Q: What does DFT (r2SCAN) give for V_O containing one H in amorphous In_2Ga_1Zn_3O_x (charge 0, with H bonded to Zn at 1.75 Å, In at 2.11 Å, Zn at 2.20 Å, and 2.74 Å from the nearest O) (remark: a learned potential made the glass)?
A: The Bader charge on H is -0.49 e.

Task: estimate the DFT (r2SCAN) result for the H_O defect, a single H in place of O, in a-InGaZnO4 (Zn–H–In bridge in charge state 0, Zn–H 1.71 Å, H–In 1.91 Å, min. H···O separation 2.50 Å) (remark: a learned potential made the glass).
Answer: Bader charge on H -0.46 e

Task: estimate the DFT (r2SCAN) result for H interstitial at the (111) ISF in AlSb (space group F-43m) (defect charge of +1).
Answer: Q_Bader(H), lowest-energy fault site -0.56 e, nearest-neighbor distance of H at the most stable fault site 1.776 Å, net atomic charge of H from Bader analysis, far from the fault -0.56 e and distance between H and its closest neighboring atom, far from the fault 1.773 Å

Q: What does DFT (r2SCAN) give for interstitial hydrogen diffusion in CMo2 (space group Pbcn) (highest-lying saddle-point configuration for hydrogen migration in the [001] direction, with 3 Mo and 1 C beside the migrating atom)?
A: The Bader charge on H is -0.45 e and the H Bader volume is 3.7 Å^3.

Task: estimate the DFT (r2SCAN) result for an added hydrogen atom in amorphous Ir45Ta55 (in one cell, at the highest saddle of the easiest endless path, with nearby atoms Ir 1.68, Ta 1.88, Ta 1.91 Å away) (remark: a learned potential made the glass).
Answer: H Bader charge -0.47 e, approximate V̄_H per atom 4.0 Å^3 and greatest distance moved by a host atom (one of the iridium atoms) 0.28 Å

Q: What does DFT (r2SCAN) give for amorphous indium gallium zinc oxide (In:Ga:Zn = 1:3:6 in atomic ratio) with interstitial hydrogen (H attached to Zn (1.70 Å) and a second Zn (1.70 Å), 2.38 Å from the closest O, charge state q = 0) (remark: a learned potential made the glass)?
A: The Bader charge on H is -0.33 e.

Task: estimate the DFT (r2SCAN) result for V_O containing one H in amorphous In_1Ga_4Zn_1O_x (H attached to Ga (1.66 Å) and a second Ga (1.84 Å), 2.69 Å from the closest O, charge state q = 0) (remark: a learned potential made the glass).
Answer: Bader charge on H -0.46 e

Q: What does DFT (r2SCAN) give for an extra H atom in amorphous Ti37Al27C36 (in one cell, at the highest saddle of the easiest endless path, with nearby atoms Al 1.66, Ti 1.83, C 2.14 Å away) (remark: a learned potential made the glass)?
A: The H Bader charge is -0.78 e, the approximate V̄_H per atom is 2.5 Å^3 and the greatest distance moved by a host atom (one of the aluminum atoms) is 0.20 Å.

Task: estimate the DFT (r2SCAN) result for cleavage through a sheet of interstitial H in the (10-10) plane of AlN (space group P63mc) (wurtzite structure, 3.24 H per nm² or 1 per 2 primitive cells of the plane, neutral cell, cut between atomic planes 1.79 Å apart, with Al and N outermost on both sides, with H in the crystal before cleaving).
Answer: Bader charge on H -0.26 e, nearest H–Al separation 1.944 Å, atomic magnetic moment of hydrogen 0.30 μ_B and expansion perpendicular to the sheet 0.03 Å

Task: estimate the DFT (r2SCAN) result for an added hydrogen atom in amorphous W2N (most stable position in a single cell, nitrogen neighbors at 1.02, 2.17 and 2.42 Å) (remark: a learned potential made the glass).
Answer: H Bader charge 0.45 e, approximate V̄_H per atom 0.9 Å^3 and greatest distance moved by a host atom (one of the nitrogen atoms) 0.96 Å

Q: What does DFT (r2SCAN) give for an added hydrogen atom in amorphous WN (in one cell, at the highest saddle of the easiest endless path, with nearby atoms N 1.42, W 1.83, W 2.03 Å away) (remark: a learned potential made the glass)?
A: The H Bader charge is -0.02 e, the approximate V̄_H per atom is 0.4 Å^3 and the greatest distance moved by a host atom (one of the nitrogen atoms) is 0.50 Å.

Task: estimate the DFT (r2SCAN) result for H bound to the Hf vacancy in CHf (space group Fm-3m) (5 Hf neighboring H, with off-lattice displacement of host C).
Answer: Bader charge on H -0.69 e and H Bader volume 8.4 Å^3

Q: What does DFT (r2SCAN) give for a hydrogen interstitial (H_i) in Ni2Si (space group Pnma) (alternative low-energy configuration, H coordinated to 3 Ni and 2 Si, 1.58 Å from the closest Ni site of the defect-free lattice)?
A: The Bader charge on H is -0.40 e and the H Bader volume is 3.2 Å^3.

Task: estimate the DFT (r2SCAN) result for interstitial H in amorphous In-Zn-O with an In/Zn atomic ratio of 1/5 (H attached to Zn (1.64 Å) and a second Zn (1.78 Å), 2.18 Å from the closest O, charge state q = 0) (remark: a learned potential made the glass).
Answer: Bader charge on H -0.21 e

Task: estimate the DFT (r2SCAN) result for an H-occupied O vacancy in amorphous In-Ga oxide with In:Ga = 1:5 (charge state 0, H bonded to Ga (1.61 Å), closest O 2.71 Å away from H) (remark: a learned potential made the glass).
Answer: Bader charge on H -0.47 e

Q: What does DFT (r2SCAN) give for an H-occupied O vacancy in amorphous In-Zn oxide with In:Zn = 1:1 (Zn–H–In bridge in charge state 0, Zn–H 1.77 Å, H–In 1.84 Å, min. H···O separation 2.38 Å) (remark: a learned potential made the glass)?
A: The Bader charge on H is -0.43 e.

Task: estimate the DFT (r2SCAN) result for interstitial hydrogen diffusion in CW2 (space group P-31m) (H adjacent to 3 W and 1 C at the highest saddle for diffusion parallel to the (001) plane).
Answer: Bader charge on H -0.47 e and H Bader volume 3.7 Å^3

Task: estimate the DFT (r2SCAN) result for H trapped at a vacancy of N in Ti2AlN (space group P63/mmc) (H next to 6 Ti).
Answer: Bader charge on H -0.86 e and H Bader volume 6.5 Å^3

Q: What does DFT (r2SCAN) give for V_O containing one H in amorphous In_1Ga_2Zn_1O_x (charge state 0, H bonded to Ga (1.58 Å), closest O 2.69 Å away from H) (remark: a learned potential made the glass)?
A: The Bader charge on H is -0.44 e.

Task: estimate the DFT (r2SCAN) result for interstitial H at the I2 stacking fault on (0001) in ZnO (space group P63mc) (charge +1).
Answer: Q_Bader(H), lowest-energy fault site 0.52 e, nearest-neighbor distance of H at the most stable fault site 0.965 Å, net atomic charge of H from Bader analysis, far from the fault 0.52 e and distance between H and its closest neighboring atom, far from the fault 0.964 Å

Q: What does DFT (r2SCAN) give for an H-occupied O vacancy in amorphous Ga-Zn oxide with Ga:Zn = 1:5 (H attached to Zn (1.68 Å) and a second Zn (1.70 Å), 2.52 Å from the closest O, charge state q = 0) (remark: a learned potential made the glass)?
A: The Bader charge on H is -0.46 e.

Q: What does DFT (r2SCAN) give for H trapped at a vacancy of Al in TiAlN2 (space group I41/amd) (H next to 1 N, one Ti atom moved from its own site to a site of Al)?
A: The Bader charge on H is 0.49 e and the H Bader volume is 2.2 Å^3.

Task: estimate the DFT (r2SCAN) result for V_O containing one H in amorphous In_4Ga_1Zn_1O_x (H attached to In (1.91 Å) and a second In (2.05 Å), 2.70 Å from the closest O, charge state q = 0) (remark: a learned potential made the glass).
Answer: Bader charge on H -0.48 e

Q: What does DFT (r2SCAN) give for an H-occupied O vacancy in amorphous In-Ga oxide with In:Ga = 1:1 (H attached to In (1.89 Å) and a second In (1.99 Å), 2.59 Å from the closest O, charge state q = 0) (remark: a learned potential made the glass)?
A: The Bader charge on H is -0.44 e.

Task: estimate the DFT (r2SCAN) result for H trapped at a vacancy of Si in Ni3Si (space group Pm-3m) (H next to 3 Ni).
Answer: Bader charge on H -0.17 e and H Bader volume 3.8 Å^3

Task: estimate the DFT (r2SCAN) result for H bound to the Ti vacancy in CNTi2 (space group I41/amd) (hydrogen with 1 C in its first coordination shell).
Answer: Bader charge on H 0.16 e and H Bader volume 3.2 Å^3

Task: estimate the DFT (r2SCAN) result for an O vacancy holding one H in amorphous Ga-Zn oxide (Ga:Zn = 1:1) (charge 0, with H bonded to Ga at 1.67 Å, Ga at 1.79 Å, and 2.68 Å from the nearest O) (remark: a learned potential made the glass).
Answer: Bader charge on H -0.44 e

Q: What does DFT (r2SCAN) give for an O vacancy holding one H in amorphous In-Ga-Zn oxide (In:Ga:Zn = 1:3:2) (charge 0, with H bonded to Ga at 1.56 Å, Ga at 1.95 Å, and 2.52 Å from the nearest O) (remark: a learned potential made the glass)?
A: The Bader charge on H is -0.39 e.